Within HSE06 on r2SCAN geometries, a Zn atom (bonded to 4 O at 1.96 to 2.00 Å) in a-InGaZnO<sub>4</sub> (low density, 5.24 g/cc) (quenched structure 2, no defects) (remark: such values missed their lab check; a learned potential made the glass) is found to have a quadrupole coupling C_Q of ⁶⁷Zn of 26.4 MHz.